Compound	Space group	System	Method	Remark	Surface energy [J/m2]
CaNiCN(100)	P4/nmm, no. 129	8.6 Å film	TM	doubtful: it includes the strain energy of another functional's geometry	1.65
D011 NiAl3(001)	-	7.2 Å film	PBEsol	-	1.38